First-principles data

According to r2SCAN+rVV10, acetone adsorbed on amorphous SiO2 with 4.1 OH per nm² (molecular adsorption, coverage 0.69 nm⁻²) (remark: one small patch, and a learned potential made the glass; the surface is metastable, as it has a lower form; at best metastable, as a reacted form is lower in r2SCAN+rVV10) has a d_min(H···O) for O-H···O hydrogen bonds donated by the surface of 1.71 Å, a largest Δr(C–O) upon adsorption of 0.021 Å and a largest change in C-C bond length on adsorption of -0.018 Å. At the r2SCAN+rVV10 level, SiMe3(NMe2) adsorbed on hydroxylated α-Al2O3(0001), with 15.3 bridging OH per nm² (molecular adsorption, coverage 0.73 nm⁻²) shows a shortest O-H···N hydrogen bond length, from surface H to acceptor N of 2.03 Å, a largest Δr(Si–N) upon adsorption of 0.022 Å, a largest Δr(Si–C) upon adsorption of -0.010 Å and a largest Δr(C–N) upon adsorption of 0.010 Å.